Si(110) slab with H atoms on the remaining surface sites, band of the Si-H stretch of SiH bonded to three Si (2 modes per cell) at the reacting site after the step SiH2Cl2(g) → SiH2Cl* + Cl* (at two bonded surface atoms (bare Si and bare Si)), A_cell = 1.3 nm²
functional: r2SCAN+rVV10
remark: the product may have lower forms
intensity-weighted harmonic frequency ΣI_iω_i/ΣI_i: 2173 1/cm
Morse estimate of the anharmonic vibrational wave number: 2094 1/cm
harmonic freq. (deuterated, H → D): 1562 1/cm